Computed values

crystal; space group; system; observed; theory; result
Sc5GeTe4; I4/m; -; -; r2SCAN; average volume per atom 24.7 Å³/atom
Sn2SbAs3; P-3m1; (01-13) surface; -; r2SCAN+rVV10; surface energy 0.51 J m-2
LiZnGaSi3AsSe; R-3m; -; -; r2SCAN; E_form -0.41 eV/atom
Mg2ZnN2; P63/mmc; temperature: 300, grain: 20; -; Boltzmann equation in r2SCAN; "Tr(κL)/3 at 300 K from DFT (r2SCAN) and the Boltzmann transport equation 14.96 W/m-K; smallest eigenvalue of the κL tensor at 300 K (r2SCAN-BTE) 11.31 W/m-K; ratio of κL in the most conductive direction to that in the least conductive at 300 K (Boltzmann transport, r²SCAN) 1.48; ⟨Γ/ω⟩ (phonon BTE, r2SCAN, 300 K) 1.34 %; fraction of the phonon thermal conductivity carried by interband tunneling at 300 K (r2SCAN BTE) 1.46 %; r²SCAN κl,avg at T = 300 K and grain size d = 20 nm 6 W/m-K"
AlGaS3; Cc, no. 9; -; -; r2SCAN; bulk modulus K 37 GPa
Ta6CoZnCu8O24; R-3, no. 148; -; -; r2SCAN+U; "highest magnetic moment on any atom 2.67 μB; magnetisation μ0M 0.00 T; energy advantage of parallel spin alignment over the best alternative arrangement -5 meV per magnetic atom"
ferroelectric TaLiO3; -; -; bulk modulus = 124.6 GPa (single crystal, 298 K, constant E, Reuss value from measured single-crystal elastic constants); r2SCAN; bulk modulus K 134 GPa
CuAgSb2Se4; P21/c, no. 14; -; -; HSE06; calculated VBM–CBM gap 1.36 eV